{"formula": "Ba5SnIr4O18", "sg": "P1", "xc": "r2SCAN", "formation energy [eV atom⁻¹]": -1.75}
{"formula": "L12 TiPt3", "sg": "Pm-3m", "xc": "r2SCAN with the RPA's correction", "RPA-corrected average energy of a set of vacancies [eV]": 1.49}
{"formula": "Hf2Zr3N4 (201)", "sg": "C2/m", "xc": "r2SCAN", "surface formation energy [J m⁻²]": 1.74}
{"formula": "Cu2BeGeSe4", "sg": "I-42m", "xc": "r2SCAN", "V/N [Å³ per atom]": 20.3}